DFT results

compound	symmetry	case	functional	remark	result
alpha-gallium oxide	-	gadolinium incorporated on the gallium sublattice (GdGa)	DD-RSH-CAM	the carriers may be the host's own; a charge may not be stable; the host's gap may be too wide; 4f levels left out	transition level above valence band (+2/+1) 1.07 eV; transition level below conduction band (+2/+1) 4.83 eV
monoclinic hafnium oxide	P2₁/c, no. 14	selenium incorporated on the oxygen sublattice (SeO), 4-coordinate O site, mean O–Hf bond length 2.20 Å, spin-only moments 0 μB (charge +4) and 1 μB (charge +3), charge +3 in a higher-lying local minimum	DD-r²SCAN	it has rearranged away from the named sites; one charge is never the lowest (negative U); an unsure charge correction	transition level above valence band (+4/+3) 2.99 eV; transition level below conduction band (+4/+3) 3.59 eV
monoclinic IGZO (InGaZnO₄)	P2/m, no. 10	fluorine at an interstitial site adjacent to hydrogen at an interstitial site (Fᵢ–Hᵢ), cation-ordered cell, M = 1 μB at charge +1, M = 0 μB at charge 0	HISS	the same atoms are lower as another defect; this method missed its lab check	transition level above valence band (+1/0) 1.02 eV; transition level below conduction band (+1/0) 3.03 eV
cubic calcium fluoride	-	arsenic incorporated on the calcium sublattice (AsCa)	DD-RSH-CAM	a charge may not be stable; the host's gap may be too wide	transition level above valence band (+1/0) 8.78 eV; transition level below conduction band (+1/0) 4.56 eV; transition level above valence band (0/-1) 8.88 eV; transition level below conduction band (0/-1) 4.47 eV
Ge_Mo in free-standing monolayer 2H-MoTe₂	-	-	r²SCAN+rVV10	such values missed their lab check	transition level above valence band (-1/-2) 1.37 eV; transition level below conduction band (-1/-2) -0.19 eV; transition level relative to the vacuum level (-1/-2) -3.71 eV
C	Fd-3m	Co on C's site, in its lowest form at each charge	r²SCAN	-	transition level above valence band (0/-1) 2.96 eV; pressure coefficient of the transition level's height above the valence band (0/-1) 5 meV/GPa; pressure coefficient of the transition level's depth below the conduction band (0/-1) 0 meV/GPa
beta-silicon nitride	-	sulfur incorporated on the nitrogen sublattice (SN), 3-coordinate N site, mean N–Si bond length 1.74 Å, spin-only moments 0 μB (charge -1) and 1 μB (charge -2), charge -1 in a higher-lying local minimum	r²SCAN	it has rearranged away from the named sites; one charge is never the lowest (negative U); this method missed its lab check	transition level above valence band (-1/-2) 3.62 eV; transition level below conduction band (-1/-2) 1.37 eV
oxygen interstitial defect in a-In-Zn-O, In/Zn = 1/3	-	site that at defect charge 0 hosts a peroxo group, with three O–Zn bonds of 1.98, 2.04 and 2.42 Å from one O and two of 1.98 and 2.04 Å from the other	r²SCAN	a learned potential made the glass; not checked against measurements, and a related check on crystals missed; one site in one model	transition level above valence band (0/-2) 0.77 eV